an unsupported 6-cation-layer (100) slab cleaved from ferroelectric o-HfO$_{2}$ (Pca21) (c-polar, 1×2 surface cell (51 Å²), clean faces, 1 Ta_Hf + 1 N_O, both at the second cation layer) was studied in r²SCAN on r²SCAN+rVV10 geometries (remark: not checked against measurements; the doped film is only metastable), where its solution energy, taking up monoclinic TaON and giving off monoclinic HfO$_{2}$ equals 0.328 eV per Ta and its doping-induced change in the vacuum level difference (dopant-side surface minus opposite surface) equals -0.12 eV.